Compound, Case, Functional, Remark, Result
amorphous In-Zn oxide (In:Zn = 1:1), "In atom (bonded to 6 O; 2.90 Å from the defect) at interstitial H (charge +1; as a hydroxyl; nearest metals Zn at 2.2 Å, In at 2.6 Å, In at 2.7 Å, In at 2.7 Å and In at 2.9 Å)", r²SCAN, "such values missed their lab check, which had only other elements; a learned potential made the glass; the sign means little, as η is near 1", ¹¹⁵In C_Q 110 MHz; asymmetry parameter η of the electric field gradient tensor 0.98
glassy WO₃, "one He atom, lowest-energy interstitial site of one cell, centre 3.6 Å from the nearest pristine host atom, shortest contact with the host He···O 3.58 Å", r²SCAN on r²SCAN+rVV10 geometries, "not checked against measurements; a learned potential made the glass; bonds of the glass change; its cells are open ones, with large voids; counted from a lower form of the glass", incorporation energy relative to the isolated gas species (negative if bound) 0.00 eV